Computed values

DFT-r2SCAN gives Sc<sub>5</sub>Ge<sub>4</sub> (C2/m) a single-crystal elastic constant C46 of -1.9 GPa.